At the r2SCAN on HSE06 geometries level, Mn on Ga's site next to P on N's site in wurtzite GaN in P63mc (charge +1, spin 3/2, about Cs symmetry, nucleus: Ga with 4 N at 1.93 to 1.95 Å, 3.29 Å from the atom with the most spin, mean of 2 alike) shows a ⁶⁹Ga quadrupole coupling constant of 6.67 MHz and a spin-up minus spin-down electron count in the atom's Voronoi cell of 0.012 electrons.

According to r2SCAN on HSE06 geometries, a complex of a Li-for-Ga substitution and an interstitial H atom in beta-Ga₂O₃ in C2/m (charge 0, spin 1/2, on the Ga site with 4 O at a mean 1.84 Å, about C1 symmetry, nucleus: Ga with 4 O at 1.83 to 1.86 Å, 3.28 Å from the atom with the most spin) (remark: the sign means little, as η is near 1) has a ⁶⁹Ga quadrupole coupling constant of 15.6 MHz.